ordered Sn₀.₂₅Si₀.₇₅O₂ in P4̄, No. 81
functional: DFT (r2SCAN)
volume: 16 Å³/atom

MoIrGeSi in P4mm, No. 99
functional: r2SCAN+SOC
volume: 14 Å³/atom

In₂Al₂AsBi₃ in P3m1, No. 156
functional: LAK
formation energy: -0.1 eV/atom

LaSH in P6̄m2, No. 187
functional: DFT (r2SCAN)
density: 5.173 g/cm³
mean distance to the nearest neighbour: 2.560 Å
lattice constant a: 4.012 Å
lattice constant c: 3.960 Å
mean distance from the La site to its 3 nearest neighbours: 2.316 Å